Computed values

PBEsol+D3(BJ) run on tetragonal Ag₂SbAlTe₄ (space group I-4) finished: formation energy from the elements = 0.10 eV/atom
rSCAN run on CuAlTe2 (space group P-4m2) (remark: doubtful: it includes the strain energy of another functional's geometry) finished: formation energy from the elements = -0.42 eV/atom
GGA-PBEsol run on cubic calcium palladium fluoride CaPdF₆ (space group Fm-3m) finished: formation energy from the elements = -2.30 eV/atom
r²SCAN run on tetragonal lanthanum nickel phosphide La₂NiP₂ (space group I4/mmm) finished: formation energy from the elements = -1.26 eV/atom